Simulation summary

Compound; System; Theory; Remark; Transition level above valence band of amorphous InGaZn4O7 (+1/0) [eV]
F_i near the a-HfO₂/a-InGaZn₄O₇ interface; 4.6 Å deep in the amorphous HfO₂ measured from interface #1, number of Hf bonds 2 for charge +1 e and 3 for charge -1 e; r²SCAN; "one site in one model; a metastable level in HSE06; includes a wider rearrangement of the stack; involves a charge at which the stack's own anions bond to each other; its depth differs with its charge; the same calculation in HSE06 missed its lab check"; 0.62